Calculated properties

Task: estimate the LDA result for Ga6Al2P5Sb3 (R3m) (remark: doubtful: it includes the strain energy of another functional's geometry).
Answer: heat of formation -0.26 eV atom⁻¹

Q: What does WC give for Pd2Au3In8 (Cmmm) (remark: doubtful: it includes the strain energy of another functional's geometry)?
A: The heat of formation is -0.30 eV atom⁻¹.

Task: estimate the PET-OMat-S (machine-learned potential) result for Sc4Ir3Ag (R-3m).
Answer: heat of formation -0.85 eV atom⁻¹

Task: estimate the MS-PBEl result for LaAu2ZnAl (I-4m2) (remark: doubtful: it includes the strain energy of another functional's geometry).
Answer: heat of formation -0.74 eV atom⁻¹

Q: What does r²SCAN+D4 give for ordered LaP0.2Sb0.8 (I4/mmm)?
A: The heat of formation is -1.55 eV atom⁻¹.

Task: estimate the HSE06 result for Ti4Cu3Ag3 (Amm2) (remark: not the ground state).
Answer: heat of formation 0.07 eV atom⁻¹

Q: What does WC give for ordered Hf0.25Ti0.75S2 (R-3m) (remark: doubtful: it includes the strain energy of another functional's geometry)?
A: The heat of formation is -1.40 eV atom⁻¹.

Task: estimate the rev-vdW-DF2 result for TiCr3Te8 (R-3m).
Answer: heat of formation -0.27 eV atom⁻¹

Q: What does LDA give for Bi2AsTe (R-3m) (remark: doubtful: it includes the strain energy of another functional's geometry)?
A: The heat of formation is -0.02 eV atom⁻¹.

Q: What does MACE-MPA-0+D3(BJ) (machine-learned potential) give for a 2D form of ordered ReS1.5Se0.5 (P-1) (1-layer slab)?
A: The heat of formation is -0.50 eV atom⁻¹.

Task: estimate the PBEsol result for InGa2Te4 (I-42m).
Answer: heat of formation -0.21 eV atom⁻¹

Task: estimate the SCAN+rVV10 result for MgSbSe3 (R-3) (remark: doubtful: it includes the strain energy of another functional's geometry).
Answer: heat of formation -0.55 eV atom⁻¹

Task: estimate the r2SCAN result for Nb2CrFe3 (R-3m) (remark: doubtful: it includes the strain energy of another functional's geometry).
Answer: heat of formation 0.21 eV atom⁻¹

Task: estimate the r2SCAN result for Nb2MoWPt2Al10 (Fmm2).
Answer: heat of formation -0.49 eV atom⁻¹

Q: What does PBEsol give for ZnCdAs2O7 (P1)?
A: The heat of formation is -1.33 eV atom⁻¹.

Task: estimate the HSE06 result for AgHg2AlTe4 (I-42m).
Answer: heat of formation -0.39 eV atom⁻¹

Q: What does r2SCAN give for TaWNi12Ga2 (I4/mmm)?
A: The heat of formation is -0.26 eV atom⁻¹.

Task: estimate the r2SCAN result for CsScCdBr6 (P312) (remark: doubtful: it includes the strain energy of another functional's geometry).
Answer: heat of formation -1.81 eV atom⁻¹

Q: What does vdW-DF-C09 give for MoReS4 (Cm) (remark: doubtful: it includes the strain energy of another functional's geometry)?
A: The heat of formation is -0.84 eV atom⁻¹.

Q: What does vdW-DF-cx give for ordered In0.5Ga0.5Te (I4/mcm) (remark: doubtful: it includes the strain energy of another functional's geometry)?
A: The heat of formation is -0.28 eV atom⁻¹.

Task: estimate the HSE06 result for Co3PdNi (Cmcm) (remark: doubtful: it includes the strain energy of another functional's geometry).
Answer: heat of formation -0.03 eV atom⁻¹

Task: estimate the PBEsol result for Nb4Mo8IrRh3 (Cm).
Answer: heat of formation -0.14 eV atom⁻¹

Q: What does PBEsol give for Zr3Fe (Cmcm)?
A: The heat of formation is -0.16 eV atom⁻¹.

Task: estimate the PET-OMAD-S (machine-learned potential) result for Ti3Pd4 (I4/mmm).
Answer: heat of formation -0.59 eV atom⁻¹